Simulation summary

Compound & Space group & System & Theory & Remark & Result \\
\hline
KLi2F3 & Immm & - & HSE & doubtful & hole mass (harmonic mean over directions) 2.354 m_e \\
ordered Cd$_{0.4}$Hg$_{0.2}$Zn$_{0.4}$Se & R3m & - & Stillinger-Weber (force field) & - & elastic constant C44 21.45 GPa; Poisson's ratio (Hill average) 0.300; longitudinal speed of sound in a polycrystal 3.911 km/s; transverse speed of sound in a polycrystal 2.089 km/s; elastic Debye temperature 235.6 K \\
CaMgIn & P4/nmm & at 1 GPa & HSE & without LO-TO splitting & highest zone-center phonon frequency 238 cm⁻¹ \\
PbCd$_4$S$_3$Se$_2$ & C2/m & - & HSE & - & computed smallest direct gap 1.871 eV; hole mass (harmonic mean over directions) 0.375 m_e \\
Cu3Se2 & R32 & - & GGA-PBEsol & - & density of states within about 0.2 eV of the Fermi level 0.809 states/eV per atom; shear modulus (Hill average) 22.95 GPa; Young's modulus (Hill average) 63.19 GPa; elastic constant C11 121.3 GPa; elastic constant C12 66.39 GPa; elastic constant C13 71.00 GPa \\
Mg$_2$ZrPd & P4/mmm & - & r²SCAN & - & volume 19.0 Å³ per atom \\
Hf$_3$TiCN$_3$ & Pm$\bar{3}$m & - & SevenNet-l3i5 (machine-learned potential) & without LO-TO splitting & highest zone-center phonon frequency 557 cm⁻¹ \\
ordered Ga$_{0.75}$Al$_{0.25}$P$_{0.25}$As$_{0.75}$ & Pmm2 & -0.75% uniaxial strain along [010] & PET-OMat-S (machine-learned potential) & - & volume 22.9 Å³ per atom \\
LiAg$_2$NbSe$_3$S & Cm & - & GGA-PBEsol & - & mean electronic relative permittivity 4.982; long-wavelength refractive index (mean over directions) 2.232 \\
TiCoPtAl & F222 & - & HSE & - & volume 13.5 Å³ per atom \\
Cs2ScAlTe4 & C2 & +3% biaxial strain in the (001) plane & r²SCAN & - & lattice constant a 8.708 Å; lattice constant b 14.03 Å; lattice constant c 6.593 Å; density 3.822 g/cm³; mean distance to the nearest neighbour 3.005 Å; shortest distance from Te to its first shell of neighbours 2.641 Å \\
Ti$_3$VCr$_2$N$_6$ & C2/m & - & HSE12 & - & density of states within about 0.4 eV of the Fermi level 0.139 states/eV per atom; spin polarisation near the Fermi level -98.31 %; largest spin moment on one atom 2.537 μB \\